{"formula": "ordered CuIn₀.₅Al₀.₅Se₂", "sg": "I4̄, no. 82", "case": "under uniaxial strain of -1.5% in the [100] direction", "xc": "DFT (PBE)", "remark": "doubtful: it includes the strain energy of another functional's geometry", "energy relative to the unstrained cell [meV/atom]": 2.258}
{"formula": "ordered Sn₀.₅Ge₁.₅SiN₄", "sg": "Imm2, no. 44", "case": "(001) plane strained biaxially by -1%", "xc": "PET-OMat-S (machine-learned potential)", "energy relative to the unstrained cell [meV/atom]": 2.296, "mean in-plane stress, positive in tension [GPa]": -3.689}